Computed values

K2ZrTaN6 [P4/mmm], P4/mmm order with 67% unlike pairs by rMS-RPBEl => near-Fermi-level density of states (DOS, window half-width ≈ 0.4 eV) 1.004 states/eV per atom